Calculated properties

[mBEEF] Se5 Sr4 Y1 (I4/m, no. 87), V_Se[0] (next to 4 Sr and 2 Y), 30-atom cell: DOS near E_F (about ±0.4 eV) = 0.339 states/eV per atom
[r²SCAN] F6 Nb1 V1 (Fm-3m, no. 225), Vac_V[0], 32-atom cell (remark: not the ground state; doubtful: the run may have ended in a false, metastable or unconverged electronic or spin state): DOS near E_F (about ±0.4 eV) = 0.351 states/eV per atom, spin polarisation in the vicinity of the Fermi level = -47.45 %
[optPBE-vdW] Mg9Si5 (P63/m): DOS near E_F (about ±0.4 eV) = 0.106 states/eV per atom
[v2-sregTM] Fe4 S3 Se3 (R32, no. 155): DOS near E_F (about ±0.4 eV) = 0.774 states/eV per atom, spin polarisation in the vicinity of the Fermi level = -33.16 %, maximum atom-resolved spin moment = 0.655 μ_B
[HSE06] Ga1 Mg3 Sn4 Sr2 (P-4m2, no. 115): DOS near E_F (about ±0.4 eV) = 0.220 states/eV per atom
[GAM] A15 Ti3Pt, Ir_Pt, 12.5% Ir: DOS near E_F (about ±0.4 eV) = 1.320 states/eV per atom
[AM05] MnN (I4/mmm), Ga substituting for Mn, 1 in 16: DOS near E_F (about ±0.4 eV) = 0.531 states/eV per atom, spin polarisation in the vicinity of the Fermi level = -3.98 %, M_tot per cell = 3.357 μ_B, maximum atom-resolved spin moment = 2.939 μ_B
[HSE06] C2 N5 Nb2 W5 (P-6m2, no. 187): DOS near E_F (about ±0.4 eV) = 0.282 states/eV per atom
[r²SCAN+D3(BJ)] D022 NbPd3 (I4/mmm, no. 139), Ti_Pd (site 2 of 2), 1 in 27: DOS near E_F (about ±0.4 eV) = 0.613 states/eV per atom
[HISS] As2 In3 Sb1 (P-3m1, no. 164): DOS near E_F (about ±0.4 eV) = 0.390 states/eV per atom
[r²SCAN] BaCaIrGa (R3m), neutral Ca-on-Ba antisite, 28-atom cell: DOS near E_F (about ±0.4 eV) = 0.756 states/eV per atom
[r²SCAN+D3(BJ)-ATM+SOC] Ge3C2 (Imm2), neutral C vacancy (site 2 of 2), 30-atom cell: DOS near E_F (about ±0.4 eV) = 0.128 states/eV per atom
[mBEEF] Mg1 Ni1 Si1 (I4/mmm, no. 139): DOS near E_F (about ±0.4 eV) = 0.483 states/eV per atom
[PBEsol] N6 Nb1 Ta2 V3 (P-6, no. 174), Vac_V[0] (3-fold site), 36-atom cell: DOS near E_F (about ±0.4 eV) = 0.280 states/eV per atom
[PBEsol] Ag3Al5 (P3m1): DOS near E_F (about ±0.4 eV) = 0.361 states/eV per atom
[TM] TaTe5 (Cmcm), neutral Te vacancy (6-fold site), 36-atom cell: DOS near E_F (about ±0.4 eV) = 0.424 states/eV per atom
[SG4] Heusler Rh2CuSn (Fm-3m), Pt substituting for Rh, 1 in 16: DOS near E_F (about ±0.4 eV) = 0.425 states/eV per atom
[r²SCAN] δ-MoN (P63mc, no. 186), K_Mo (site 2 of 2), 1 in 16 (remark: doubtful: the cells may differ in a second way, such as a distortion that only some of them made, so their differences needn't come from the stated change): DOS near E_F (about ±0.4 eV) = 0.360 states/eV per atom
[r²SCAN] Co6 Nb1 Ti1 (Fm-3m, no. 225), Hf_Ti, 1 in 4: DOS near E_F (about ±0.4 eV) = 0.984 states/eV per atom
[HSE06] C1 S4 Sc8 (R-3m, no. 166), Zr_Sc (4-fold site), 12.5% Zr: DOS near E_F (about ±0.4 eV) = 0.409 states/eV per atom
[r²SCAN] Cu5 Ni1 Pt2 (P-4m2, no. 115) (remark: doubtful: the cells may be in different spin or electronic states, so their differences needn't come from the stated change): DOS near E_F (about ±0.4 eV) = 0.671 states/eV per atom
[BEEF-vdW] As1 Sc3 Te3 (P21/m, no. 11), Sb_As, 1 in 4: DOS near E_F (about ±0.4 eV) = 0.204 states/eV per atom
[vdW-DF-cx] Al1 Au4 Ga3 La2 (C222, no. 21), Pd_Au (site 2 of 3), 1 in 12: DOS near E_F (about ±0.4 eV) = 0.526 states/eV per atom
[r²SCAN+rVV10] BaPd4B (Pnma), neutral Pd interstitial, 24-atom cell: DOS near E_F (about ±0.4 eV) = 0.275 states/eV per atom